We ran HSE06 ΔSCF on r2SCAN+rVV10 geometries on a C atom (bonded to O and W; one of 6 alike) of intact adsorbed W(CO)6 on fluorinated monoclinic HfO2(-111), with 18.3 F per nm² (coverage 0.76 per nm²) (remark: its lab check passed, but had no case like this; the surface is metastable, as it has a lower form; a bond of the surface opens) and found that its C 1s core-level binding energy (CLBE, from the surface's pre-adsorption vacuum level, aligned to one measured peak) is 293.66 eV.

When a surface C atom (bonded to 3 H, and to C of the adsorbate; 2.0 Å above the adsorbate-free surface's top heavy atom) beside reacted InMe3 (split into C2H6In (on O) and C2H6 (with CH3 from the slab, with no bond to the surface)) on α-cristobalite SiO$_{2}$(101) surface with 4.9 OCH$_{3}$ groups per nm² (coverage 0.61 per nm²) is calculated with PBEsol ΔSCF on r2SCAN+rVV10 geometries (remark: its lab check passed, but had no case like this; other products may be lower), the C 1s core-level binding energy (CLBE, from the surface's pre-adsorption vacuum level, aligned to one measured peak) is 289.83 eV.

When a C atom (in a molecule with no bond to the surface; bonded to 2 H, C and Si) of intact adsorbed Si(nPr)(OMe)3 on β-Si$_{3}$N$_{4}$(0001) surface with 6.0 NH$_{2}$ and 6.0 NH groups per nm² (coverage 0.67 per nm²) is calculated with r2SCAN ΔSCF on r2SCAN+rVV10 geometries (remark: its lab check passed, but had no case like this), the C 1s core-level binding energy (CLBE, from the surface's pre-adsorption vacuum level, aligned to one measured peak) is 288.99 eV.